Simulation summary

Q: What does r2SCAN meta-GGA give for C6 Hf2 Nb1 Ta3 in Pm?
A: The calculated bandgap energy is 0.00 eV.

Q: What does DFT (PBE) give for Mn1 O4 V1 in Cmmm (biaxial ε∥ = -1%, (001) plane)?
A: The net magnetization is 0.62 μ_B/atom.

Task: estimate the r²SCAN+rVV10 result for Cu1 Ga1 in Pm-3m.
Answer: DOS near EF (about ±0.2 eV) 0.331 states/eV per atom and average vF 10.74 10⁵ m/s

Q: What does GFN1-xTB (tight binding) give for Mo4 S3 Se4 Te1 in P3m1 (remark: doubtful: it relaxed to a cell whose proportions differ from the given one's by over 8%)?
A: The bulk modulus K is 51 GPa.